Computed values

| Compound | Symmetry | Case | Method | Remark | Result |
|---|---|---|---|---|---|
| gas-phase reaction AsCl2(OH) → AsCl2 + OH | - | - | PBE0-D3(BJ) | not checked against measurements | bond dissociation enthalpy (BDE) at 298 K 344.6 kJ/mol; reaction entropy ΔS_r (298 K, 1 bar) 153 J/(mol K) |
| InGaZnO₄ (amorphous, low density, 5.24 g/cm³) | - | O atom (bonded to 1 In, 1 Ga and 1 Zn; 3.88 Å from the defect) at an O vacancy holding one H (charge +1; as H on metal; the missing O was bonded to 1 In, 1 Ga and 1 Zn; nearest metals Zn at 1.8 Å, In at 2.0 Å, Ga at 2.8 Å, Zn at 3.0 Å and Zn at 3.3 Å) | LAK on r2SCAN geometries | such values missed their lab check; a learned potential made the glass; the structure isn't a minimum in HSE06 | electric quadrupole coupling constant C_Q of the O-17 nucleus 4.45 MHz |
| InN (indium(III) nitride) | No. 186 | pure edge threading dislocation with b = 1/3⟨11-20⟩, Burgers vector 1/3⟨11-20⟩, line along [0001], glide plane (1-100), core structure: 5/7 ring, dipole array with cores 19 Å apart | r²SCAN | the same calculation in HSE06 missed its lab check; the cell has little or no gap, so it may not be converged; bands overlap or are partly filled | E_HOMO − E_VBM(bulk), with bulk E_g = 0.08 eV 0.73 eV; lowest unoccupied level relative to the bulk VBM (bulk band gap 0.08 eV) 0.80 eV |
| the Al vacancy on Al/Rh-terminated CsCl-type RhAl(110) | - | ideal cut | RPBE | the same calculation in r2SCAN missed its lab check on pure metals' adatoms; a lower path may exist | migration barrier across [001] 2.03 eV; diffusion activation energy normal to [001], including the defect formation energy, for the stoichiometric crystal at 300 °C 3.62 eV |
| α-cristobalite SiO2(101) with 4.9 NH2 per nm² | - | band of the umbrella of CH3 bonded to N (3 modes per cell) at the reacting site after the step N-H* + Hf(NEtMe)4 → N-Hf(NEtMe)3* + HNEtMe, 1.6 nm² cell | GGA-PBEsol | not checked against measurements; one of several forms of this termination; the product may have lower forms | integrated IR absorption intensity per cell, polarised along the surface normal 1.9 km/mol |
| bare Ru(0001) | - | C atom (in C8H20N2Si; bonded to N and 3 C; C-N 1.48 Å, C-C 1.53 Å) of reacted SiH2(NHtBu)2 (split into C8H21N2Si (on Ru) and H (on Ru)), coverage 0.63 per nm² | r2SCAN on r2SCAN+rVV10 geometries | other products may be lower; a charge-transfer final state, so the main line may lie higher | C Bader charge (core-hole state, incl. hole charge) -0.68 e; gain in QTAIM electron population of the adsorbate due to the core hole (exaggerates the charge transfer) 0.49 |
| amorphous In-Zn oxide (In:Zn = 1:2) | - | Zn atom (bonded to 5 O; 3.01 Å from the defect) at an O vacancy (charge +2; the missing O was bonded to 4 In; nearest metals In at 2.1 Å, In at 2.2 Å, In at 2.4 Å, In at 2.8 Å and Zn at 3.0 Å) | LAK on r2SCAN geometries | such values missed their lab check; a learned potential made the glass; includes a lasting rearrangement of the glass; the sign means little, as η is near 1 | zinc-67 quadrupolar coupling C_Q 23.6 MHz |
| [Sn(SO₄)(OH)₂(H₂O)₃] in aqueous solution | - | octahedral, singlet, ligand bound by 1 sulfuryl O; ligand, in any protonation state: sulfate | B3LYP-D4/C-PCM with no outer waters | - | highest harmonic frequency 3778 cm^-1 |